Calculations on CdGaSbS [R3m] with GW (G0W0@r2SCAN) yield a calculated bandgap energy of 1.03 eV.